When B in an interstitial position (B(i)) in Ta2AlC in P6_3/mmc, hexagonal (most stable site, B takes a site of C and pushes that atom out, B next to 6 Ta, host C displaced off the lattice sites, B taken from B2H6 with release of H2) is calculated with r²SCAN+rVV10 on rescaled r²SCAN geometries (remark: not checked against measurements; the lowest interstitial has a host atom off its site, which may take a high barrier to reach; in the undisturbed crystal it would dissolve less, bind to vacancies more strongly and perhaps move faster), the solution energy without ZPE correction is 0.99 eV and the impurity solution energy after r2SCAN zero-point correction is 0.68 eV.

We ran optB86b-vdW on r²SCAN geometries on a Re substitutional on Ru (Re(Ru)) in RuTi in Pm-3m, cubic (remark: not checked against measurements) and found that its solution energy of Re relative to bulk Re and bulk Ru is 0.41 eV.

When Sb in an interstitial position (Sb(i)) in iridium dioxide in P4_2/mnm, tetragonal is calculated with r²SCAN (remark: not checked against measurements; it pushes an atom of Ir off its site), the Sb defect formation energy (reference: elemental bulk Sb) is 4.93 eV.

When Cl in an interstitial position (Cl(i)) in tantalum hemicarbide in P-3m1, trigonal (most stable site, Cl taken from HCl with release of H2) is calculated with RPBE on rescaled r²SCAN geometries (remark: not checked against measurements; the lowest interstitial has a host atom off its site, which may take a high barrier to reach; in the undisturbed crystal it would dissolve less, bind to vacancies more strongly and perhaps move faster), the solution energy without ZPE correction is 5.73 eV and the impurity solution energy after r2SCAN zero-point correction is 5.75 eV.

We ran PBEsol on r²SCAN geometries on a Zn substitutional on Ni (Zn(Ni)) in Ni2Al3 in P-3m1, trigonal (remark: not checked against measurements) and found that its solution energy of Zn relative to bulk Zn and bulk Ni is 1.39 eV.

When I bound to the Os vacancy in OsAl in Pm-3m, cubic (I next to 8 Al and 6 Os, including the vacancy's formation, I taken from I2 gas, removed Os referred to the pure element) is calculated with PBEsol on rescaled r²SCAN geometries (remark: not checked against measurements), the solution energy without ZPE correction is 3.81 eV and the impurity solution energy after r2SCAN zero-point correction is 3.82 eV.

We ran RPBE on r²SCAN geometries on a Ga substitutional on Si (Ga(Si)) in tungsten disilicide in I4/mmm, tetragonal (rich limits set by the pure elements or spontaneous vacancies, ignoring other compounds) (remark: not checked against measurements; may not be converged with the cell's size) and found that its Ga impurity formation energy in the W-rich limit, referenced to bulk Ga is 0.02 eV and its Ga impurity formation energy in the Si-rich limit, referenced to bulk Ga is 0.48 eV.

We ran PBEsol on r²SCAN geometries on a Pd substitutional on Nb (Pd(Nb)) in niobium trialuminide in I4/mmm, tetragonal (remark: not checked against measurements) and found that its solution energy of Pd relative to bulk Pd and bulk Nb is 0.49 eV.